| crystal | space group | case | theory | remark | result |
|---|---|---|---|---|---|
| monoclinic ZrO2 | P21/c | N on O's site, on the O site with 3 Zr neighbours at a mean 2.09 Å, net spin 1 μB at charge +4 and 0 μB at charge +3, in a metastable form at charge +3 | HISS | it has rearranged away from the named sites; one charge is never the lowest (negative U); other motions may carry the capture; such barriers missed their lab check, and real ones can be far lower | Marcus capture barrier (electron capture at charge +4) 0.44 eV |
| silicon (Si) | - | complex of interstitial Cl and substitutional Bi, N↑ − N↓ equivalent to 1 μB at q = +1 and 0 μB at q = 0 | HISS | it has rearranged away from the named sites; one charge is never the lowest (negative U); the pair isn't bound at some charges; such barriers missed their lab check, and real ones can be far lower | Marcus capture barrier (electron capture at charge +1) 0.58 eV; Marcus capture barrier (hole capture at charge 0) 0.41 eV |
| rutile (titania) | - | Ti-site Pt, N↑ − N↓ equivalent to 2 μB at q = +2 and 1 μB at q = +1 | HISS | the spin is unsure; the carrier changes its orbital on the way; depends on the cell's size; such barriers missed their lab check, and real ones can be far lower | Marcus capture barrier (electron capture at charge +2) 1.08 eV |